Computed values

compound & symmetry & case & functional & remark & substitution energy [eV] \\
\hline
Tl$_2$Te$_3$ (dithallium tritelluride) & C2/m, monoclinic & substitutional Se on the Te site (4-fold site), 1 in 18 & HSE06 & doubtful: it includes the strain energy of another functional's geometry & 0.32 \\
NiSi2 & Fm-3m & Re substituting for Si, 1 in 32 & PET-OMat-S (machine-learned potential) & - & 1.13 \\
La$_3$RhAl$_3$Sn$_2$ & P31m, trigonal & substitutional Sb on the Sn site, 1 in 6 & rev-vdW-DF2 & doubtful: it includes the strain energy of another functional's geometry & -0.45 \\
Li2O & Fm-3m & Si substituting for O, 1 in 16 & r2SCAN & - & 11.21 \\
WPt$_4$ & C2/m, monoclinic & substitutional Ni on the Pt site, 1 in 24 & HSE06 & doubtful: it includes the strain energy of another functional's geometry & 0.33 \\
Hf3S2SeTe3 & Cm & Bi substituting for Hf (next to 2 S, 1 Se and 3 Te), 1 in 9 & PET-OMAD-S (machine-learned potential) & doubtful: it includes the strain energy of another functional's geometry & 3.06 \\
Y$_2$Pd$_6$B & Fm$\bar{3}$m, cubic & substitutional Co on the Pd site, 1 in 24 & PBEsol & - & 0.89 \\
ZnTe (zinc telluride) & P6$_4$22, hexagonal & substitutional Pt on the Zn site, 1 in 12 & PBEsol & doubtful & 1.04 \\
Hf$_3$TiN$_4$ & P4/mmm, tetragonal & substitutional O on the N site (next to 2 Hf and 4 Ti), 1 in 16 & r2SCAN & - & -1.52 \\
perovskite Ti$_3$AlC & - & substitutional Ga on the Ti site, 1 in 24 & r2SCAN+SOC & - & 2.02 \\
Na2Pd3O4 & Immm & Fe substituting for Pd (site 2 of 2), 1 in 12 & PBEsol & - & -0.44 \\
Ti2InN & P63/mmc & Nb substituting for In, 1 in 8 & rev-vdW-DF2 & doubtful: it includes the strain energy of another functional's geometry & 0.84 \\